Simulation summary

compound  symmetry  system  method  remark  result
4H-silicon carbide  P6_3mc  Pt in an interstitial position, 4H polytype, charge -1, spin 1/2, about C1 symmetry, nucleus: C with 4 Si at 1.85 to 1.89 Å, 1.85 Å from the atom with the most spin  r²SCAN on HSE06 geometries  -  Voronoi atomic spin population ρ 0.045 electrons
Al3Sc (scandium trialuminide)  Pm-3m  Mo_Al at the (111) CTB, a mirror twin, relative to its site in the bulk  RPBE on rescaled r²SCAN geometries (VASP)  not checked against measurements  relative energy of the site adjacent to 8 Al and 4 Sc atoms at a distance of 0.0 Å from the middle of the fault -0.101 eV; relative energy of the site adjacent to 8 Al and 4 Sc atoms at a distance of 2.3 Å from the middle of the fault -0.024 eV
fluorinated α-phase Al2O3(0001) with 15.3 F per square nanometre  -  ligand transfer F* + Ga(NMe2)3 → NMe2* + GaF(NMe2)2, which hands NMe2 to a top Al atom (originally bonded to 3 O and 3 F), 1.37 nm² cell  r²SCAN+rVV10  a surface atom is also pulled from its site; the product has a lower form  change in zero-point energy from the separated reactants to the separated products -0.03 eV
MoC (molybdenum monocarbide)  P-6m2  Mg replacing Mo  r2SCAN meta-GGA  -  net Bader charge of magnesium 1.66 e; atomic magnetic moment of magnesium 0 μB; relaxation volume 1.6 Å^3; minimum Mg-C distance 2.30 Å; minimum Mg-Mo distance 2.77 Å